When Ge2ZnO2Cl2 (C2/m) is calculated with r2SCAN+rVV10, the mean Ge-site bond distance (CN = 3) is 2.041 angstrom.
When CdGe₂O₂Cl₂ (#12) is calculated with r2SCAN+rVV10, the mean Ge-site bond distance (CN = 3) is 2.043 angstrom.